{"formula": "α-cristobalite SiO2(101) with 4.9 single silanols per nm²", "case": "band of the O-H stretch of weakly hydrogen-bonded OH bonded to Si (the higher in wavenumber of 2 such; 3 modes per cell) at the reacting site before the step O-H* + Hf(OiPr)4 → O-Hf(OiPr)3* + iPrOH, 1.6 nm² cell", "xc": "GGA-PBEsol", "mean bond distance of the stretching bonds [Å]": 0.979}
{"formula": "hydroxylated hexagonal La2O3(0001), with 10.0 OH per nm²", "case": "band of the antisymmetric La-O stretch of O bonded to three La and Si (mixed with the skeletal bend at Si bonded to three C and O; skeletal bend at La bonded to six O; one mode per cell) at the reacting site after the step O-H* + SiMe3(NMe2) → O-SiMe3* + HNMe2, 1.2 nm² cell", "xc": "r2SCAN+rVV10", "remark": "such values missed their lab check in r2SCAN+rVV10; one of several forms of this termination; the product may have lower forms; less sure, as it couples to atoms that were held", "harmonic normal-mode frequency [cm-1]": 316, "harmonic wavenumber after deuteration (H → D) [cm-1]": 289}
{"formula": "non-crystalline In-Zn oxide of metal composition In:Zn = 2:1", "case": "O atom (bonded to 4 In; 3.88 Å from the defect) at interstitial H (charge -1; as a hydroxyl; nearest metals In at 2.4 Å, In at 2.6 Å, Zn at 2.7 Å, Zn at 2.7 Å and In at 2.8 Å)", "xc": "HSE06 on r2SCAN geometries", "remark": "such values missed their lab check; a learned potential made the glass; it may ionize in a larger cell; metals trap two of the electrons, and in HSE06 such forms are almost never as stable as charge +1", "¹⁷O quadrupole coupling constant (C_Q) [MHz]": 1.85}
{"formula": "substitutional Ti on Al sites at the Σ3 (111)[11̄0] STGB in CsCl-structured RuAl", "case": "6.49 solute atoms per nm²", "xc": "r2SCAN + Landauer transport", "remark": "this method missed its lab check on pure metals' clean boundaries; the solute hardly binds there; the solute's site lies off the boundary plane; may not be converged", "segregation-induced change in GB specific resistance [fΩ m²]": -0.11, "area-normalized resistance [fΩ m²]": 1.39, "mean electron reflection probability [%]": 65.9, "Landauer G/A [×10¹⁵ S/m²]": 0.4731}
{"formula": "an O vacancy with added 2 H near the interface of Al2SiO5 on GaN(0001)", "case": "0.8 Å into the amorphous Al2SiO5 from interface 1, the Ga face, (0001), of GaN against Al2SiO5", "xc": "HSE", "remark": "one site in one model; shallow levels aren't counted; the passivant doesn't stay bonded at the defect; its depth differs with its charge", "stable charge state q at E_F = E_V (GaN) [e]": 4, "stable charge state for the Fermi level at the GaN conduction band minimum [e]": 2}
{"formula": "SiH3CH3 adsorbed on Si-terminated MnP-type RhSi(011) (axes b < a < c) precovered with 8.8 CH3 per nm²", "case": "1.58 nm² cell", "xc": "rev-vdW-DF2", "remark": "this method missed its lab check on clean surfaces; the layer rearranges into a lower form than its reference; the search may have missed a lower arrangement of the layer; it binds differently on the clean surface", "adsorption energy penalty vs. the clean surface (positive = weaker binding) [eV]": 0.26}
{"formula": "elementary step Rh(CH₂CHCH₂)(CO)₂* → Rh(CH₂CHCH)(CO)₂* + H* on H-covered Rh(211) with 11.2 preadsorbed H atoms per nm²", "case": "1.07 nm² cell", "xc": "harmonic transition-state theory on RPBE//rev-vdW-DF2", "remark": "the layer rearranges into a higher form than its reference, and a lower one may exist; may be too fast, as any rise to the separated fragments isn't counted", "base-10 logarithm of the forward reaction rate constant in s⁻¹ at 200 °C": 7.6, "base-10 logarithm of the forward reaction rate constant in s⁻¹ at 300 °C": 8.6, "base-10 logarithm of the forward reaction rate constant in s⁻¹ at 400 °C": 9.3, "base-10 logarithm of the reaction probability per incident gas molecule at 300 °C, if not blocked by the layer": -0.9}
{"formula": "the reaction Zr(N(CH3)2)3(Cp)* + H* → Zr(N(CH3)2)2(Cp)* + HN(CH3)2* on Si-terminated ZrSi2(021) (axes c < a < b)", "xc": "rev-vdW-DF2", "remark": "the saddle is only one stage's, and another may be higher; DFT didn't follow the whole path", "r(Zr···N) of the scissile bond in the transition structure [Å]": 3.16, "r(N···H) of the newly forming bond in the transition structure [Å]": 1.04, "TS imaginary mode frequency with a frozen slab (absolute value) [cm-1]": 78, "Bader charge on the adsorbate in the transition state (net) [e]": -0.05, "zero-point energy correction to the forward activation energy [eV]": 0.18}